HSE06-D3(BJ)//r²SCAN+rVV10 with a ωB97M-V cluster correction predicts that the reaction O-H* + Ti(NEtMe)4 → O-Ti(NEtMe)3* + HNEtMe (first ligand exchange) on α-cristobalite SiO2(101) surface with 4.9 single silanol groups/nm² (slab area 1.63 nm² per cell) (remark: not checked against measurements) has an adsorption energy prior to reaction (negative values indicate binding) of -1.16 eV, an energy of the separated products relative to the separated reactants of -1.55 eV, a pre-desorption reaction energy E_rxn (vs. separated reactants) of -1.88 eV and a desorption energy of the gas-phase product of 0.32 eV. PBEsol on r²SCAN geometries gives Ti on Mo's site in MoC [P-6m2] (rich limits set by the pure elements or spontaneous vacancies, ignoring other compounds) (remark: not checked against measurements) a defect formation energy of dissolved Ti, Mo-rich chemical potentials, bulk Ti reference of 0.10 eV and a defect formation energy of dissolved Ti, C-rich chemical potentials, bulk Ti reference of -0.35 eV. RPBE ΔSCF on r²SCAN+rVV10 geometries predicts that a Nb atom (bonded to 5 Cl, and to Ni of the surface) of intact adsorbed NbCl5 on clean NiAl(110) surface (surface concentration Γ = 1.08 nm⁻²) (remark: not checked against measurements; about the mean of a spin-split line; less sure for a transition metal in a compound) has a XPS chemical shift of Nb 3d5/2 vs. Nb bonded to 5 Cl in NbCl5(g) (adsorbate-free surface work function added) of -5.52 eV. HSE06 gives the strontium-vacancy pair (Sr(Zr)–V(O)) in monoclinic zirconium(IV) oxide [P2_1/c] (charge +1, spin 1/2, on the O site with 3 Zr at a mean 2.09 Å, about C1 symmetry, nucleus: O with 4 Zr at 2.17 to 2.27 Å, 2.82 Å from the atom with the most spin) (remark: this charge is never the stable one) a smallest-magnitude principal value of the ¹⁷O hyperfine tensor of -0.64 MHz, a principal component of A(¹⁷O) with the second-largest magnitude of -0.67 MHz, a largest-magnitude principal value of the ¹⁷O hyperfine tensor of -11.3 MHz and a core-polarization contribution to the ¹⁷O isotropic hyperfine coupling constant of 2.76 MHz. LAK on r²SCAN geometries predicts that an O atom (bonded to 2 In and 1 Zn; 2.90 Å from the defect) at interstitial H (charge +1; as a hydroxyl; nearest metals Zn at 2.4 Å, In at 2.7 Å, In at 2.7 Å, In at 2.8 Å and Zn at 2.9 Å) in a-InGaZnO (In:Ga:Zn = 2:1:2) (remark: such values missed their lab check; a learned potential made the glass) has a nuclear quadrupole coupling constant C_Q of ¹⁷O of 3.66 MHz. RPBE//rev-vdW-DF2 predicts that the surface step MoO2Br2* + H* → MoO2Br* + HBr* on the Si-terminated (112) surface of tetragonal MoSi2 with 7.3 pre-adsorbed H per nm² (cell cross-section 1.24 nm^2) (remark: the surface itself rearranges; the layer rearranges into a higher form than its reference, and a lower one may exist) has a barrier height from the separately adsorbed reactants of 1.07 eV. HSE06-D3//r²SCAN+rVV10 gives BCl3 on GaN(0001) carrying F at a 3:4 ratio to the top Ga atoms (molecular adsorption, coverage 0.95 nm⁻²) (remark: not checked against measurements; the slab has an unscreened polarization field; a bond of the surface opens) an E_slab+ads − E_slab − E_ads,free of -1.94 eV. r2SCAN gives a Ga atom (bonded to 5 O; 3.56 Å from the defect) at an O vacancy holding two H (charge 0; as two H on metals; the missing O was bonded to 3 Ga; nearest metals Ga at 1.9 Å, Ga at 1.9 Å, Ga at 2.1 Å, Ga at 3.1 Å and Ga at 3.6 Å) in amorphous In-Ga oxide (In:Ga = 1:5) (remark: not checked against measurements; a learned potential made the glass; with the core hole its sign may differ) an initial-state Ga 1s core-level binding energy shift relative to the Ga average in the defect-free film of -0.10 eV and an initial-state gallium 1s core-electron binding energy minus that of the same atom without the defect of -0.07 eV. r²SCAN molecular dynamics gives a recoiling S atom in MoS2 (2H polytype, bonded to 3 Mo, 150-atom cell at 0 K, at r2SCAN+rVV10's lattice, kicked about 3° off the line of one of its bonds, towards that neighbour, 3° from pointing at a bonded neighbour, 47° from the c axis, on a line that passes 0.1 Å from the Mo atom 2.4 Å ahead) (remark: not checked against measurements) a total formation energy of the relaxed defects left by a recoil of 24.8 eV of 6.05 eV. r²SCAN on HSE06 geometries gives a substitutional molybdenum impurity at the silicon site in 3C-carborundum (3C polytype, charge 0, spin 1, about Td symmetry, nucleus: C with 4 Si at 1.88 to 1.89 Å, 4.78 Å from the atom with the most spin, mean of 12 alike) a spin-up minus spin-down electron count in the atom's Voronoi cell of 0.004 electrons. a mean-field microkinetic model on r²SCAN+rVV10//rev-vdW-DF2 (worse than guessing on published processes) predicts that thermal ALD of Pt on Pt(111) from PtF6, then Si2H6 (doses: 10 Pa for 2 s then 100 Pa for 10 s, with 5 s purges) (remark: this model missed its lab check; some by-products' volatility is assumed; saturation is unsure, as dense layers rebuild the surface; self-limited growth, with solid Pt2Si favoured) has a net Pt deposition per ALD cycle at 100 °C of 4.4 atoms/nm². LAK ΔSCF on r²SCAN geometries gives an O atom (neighbours Ga at 1.86 Å (which has 4 O), Zn at 1.96 Å (4 O), In at 2.07 Å (5 O)) in a-InGaZnO (In:Ga:Zn = 4:1:1) (sample 7, generated by quenching, no defect introduced) (remark: not checked against measurements; a learned potential made the glass) an O 1s core-level shift (CLS) from the mean O binding energy in the pristine film of 0.37 eV. r²SCAN+rVV10 predicts that a free-standing (111) film of 5 cation layers cut from rhombohedral (R3) HfO2 (indexed on a 5.1 × 5.1 × 5.1 Å cell, with 1 HF taken up on each face per 44 Å² cell, faces named by its polarization as cut) (remark: not checked against measurements) has an E(parent bulk) − E(monoclinic P21/c bulk) of 189.1 meV per cation. rev-vdW-DF2 predicts that SiH2I2* → SiHI2* + H* on Co/Si-terminated CoSi(100) with 4.3 preadsorbed PF3 per nm² (cell cross-section 1.17 nm^2) (remark: this method missed its lab check on clean surfaces' barriers) has an intrinsic activation energy of the surface step, from the adsorbed reactant of 0.34 eV, a reverse activation energy relative to the separately adsorbed products of 0.39 eV and an ETS relative to the gas-phase reactant of -0.58 eV. binary-encounter-Bethe (BEB) theory on G0W0 levels//ωB97X-D3(BJ) gives gaseous Ru(CO)3(N2) (name: tricarbonyl(dinitrogen)ruthenium) (remark: not checked against measurements) an electron-impact ionisation rate coefficient for Maxwellian electrons at kT = 2 eV of 8.6e-16 m³/s, an electron-impact ionisation rate coefficient for Maxwellian electrons at kT = 3 eV of 5e-15 m³/s, an electron-impact ionisation rate coefficient for Maxwellian electrons at kT = 5 eV of 2.6e-14 m³/s and an electron-impact ionisation rate coefficient for Maxwellian electrons at kT = 10 eV of 1.2e-13 m³/s. r²SCAN+rVV10 on rescaled rev-vdW-DF2 geometries gives a layer of atomic O on the Ni/Si-terminated NiSi(010) surface (axes b < a < c, 10.4 O atoms/nm²) (remark: the same calculation in rev-vdW-DF2 missed its lab check on pure metals) an integral adsorption energy per O atom relative to gaseous H2O − H2, negative if exothermic of -1.33 eV. TASK gives a near-interface Ge vacancy in HfO2/Ge(001) (interface 1: upper (001) face of Ge next to HfO2, distance into Ge: 4.7 Å, site coordination: 4 Ge) (remark: one site in one model; shallow levels aren't counted) an equilibrium trap charge state with EF at Ev of Ge of 0.00 e and a stable defect charge at the n-type limit of the Ge gap (EF = E_CBM) of -2 e. r²SCAN with HSE06 band edges predicts that a substitutional palladium impurity at the indium site in indium aluminum phosphide InAl3P4 [P-43m] (alloy with ordered site occupancies, growth conditions best suited to forming the defect, μ_Pd − μ_Pd(elemental) = -0.79 eV, μ_In − μ_In(elemental) = -0.4 eV) (remark: not checked against measurements) has a formation energy E_f of the defect with charge +2 for a Fermi level at the top of the valence band of 1.82 eV, a formation energy E_f of the defect with charge +1 for a Fermi level at the top of the valence band of 1.96 eV, a formation energy E_f of the defect with charge 0 for a Fermi level at the top of the valence band of 2.44 eV, a formation energy E_f of the defect with charge -1 for a Fermi level at the top of the valence band of 3.64 eV, a formation energy E_f of the defect with charge -2 for a Fermi level at the top of the valence band of 5.59 eV and a defect formation energy at mid-gap of 2.44 eV. RPBE ΔSCF on r²SCAN+rVV10 geometries gives a surface Ru atom (bonded to 9 Ru, and to C of the adsorbate; level with the adsorbate-free surface's top heavy atom) beside the adsorbed product of the step Ru(EtCp)2 → Ru(EtCp)* + EtCp* on Ru(0001) (clean surface) (surface concentration Γ = 0.99 nm⁻²) (remark: its lab check passed, but had no case like this; the product may have lower forms) a BE(Ru 3d5/2) relative to the Fermi edge with single-line experimental calibration of 279.74 eV and a Ru 3d5/2 core-level shift with respect to the substrate line of -0.26 eV. HSE06 on r²SCAN geometries predicts that an O atom (bonded to 1 In and 2 Zn; 2.92 Å from the defect) at interstitial H (charge -1; as a hydroxyl; nearest metals Zn at 2.5 Å, Zn at 2.6 Å, Zn at 2.6 Å, In at 2.7 Å and In at 2.8 Å) in amorphous indium zinc oxide with an atomic In:Zn ratio of 2:1 (remark: such values missed their lab check; a learned potential made the glass; it may ionize in a larger cell; metals trap two of the electrons, and in HSE06 such forms are almost never as stable as charge +1) has a nuclear quadrupole coupling constant C_Q of ¹⁷O of 6.05 MHz. r2SCAN gives Si_P-doped InAlP2 (P-4m2) at 3.12% site fraction, 6.8×10²⁰ Si/cm³ (ordered alloy, neutral dopants in a periodic supercell, undoped r2SCAN lattice parameters, without SOC) (remark: not checked against measurements; its carriers are neither clearly free nor bound; the valence band edge is ill-defined) a doping-induced energy shift of the lowest VBM sublevel, minority spin of -0.254 eV, a spectral weight of the lowest minority-spin level formed by the splitting of the top of the valence band of 22 %, a change in energy with doping of the next-to-lowest level split from the top of the valence band, for minority spin of 0.101 eV, a minority-spin spectral weight of the second-lowest level of the split valence band edge of 46 %, a doping-induced energy shift of the third-lowest VBM-derived level, minority spin of 0.437 eV and a relative spectral weight of the third-lowest level of the split VB edge, minority spin of 27 %. r²SCAN+rVV10 predicts that the etch step *TiCl2 + *Cl → TiCl3(g) (the Ti is an adatom, and takes Cl from the terrace) on Ti(0001) with a terrace Cl coverage of 3.4 nm⁻² (1.19 nm^2 surface supercell) (remark: r2SCAN+rVV10's magnetism here may be an artefact; the open-shell product is less sure) has a ZPE correction to ΔEr to the separated products of -0.04 eV. harmonic transition-state theory on rev-vdW-DF2 predicts that the dissociation step Al(CH3)3(ad) → Al(CH3)2(ad) + CH3(ad) on Rh(211) precovered with 7.5 × 10¹⁴ CH3/cm² (cell cross-section 1.07 nm^2) (remark: this method missed its lab check on clean surfaces' barriers; the layer rearranges into a higher form than its reference, and a lower one may exist; may be too fast, as any rise to the separated fragments isn't counted) has a log10 of the probability of reaction per impinging gas molecule at 300 °C, provided the layer does not block it of -12.4. HISS predicts that interstitial O near the interface of amorphous HfO2 on amorphous InGaZn4O7 (1.6 Å into the amorphous HfO2 from interface 2, bonded to 1 O at charge +2, bonded to 1 Hf + 1 In + 2 Zn at charge -2) (remark: one site in one model; shallow levels aren't counted; the defect moves or rebonds away from this site; its depth differs with its charge) has a thermodynamically stable charge state with EF at the valence band maximum of amorphous InGaZn4O7 of 2 e and a stable charge state at the CBM of amorphous InGaZn4O7 of -2 e.